Computed values

r2SCAN meta-GGA predicts that Au1 N1 Ni1 Sr2 (space group No. 123) has a unscreened plasma energy of free electrons of 3.56 eV, a least unscreened plasma energy over polarisations of 2.84 eV, a lowest plasmon of 2.96 eV, a width of clear window above plasmon of 0.00 eV, a sunlight absorbed by an opaque piece of 50 % and a daylight through a 10 nm film of 46 %.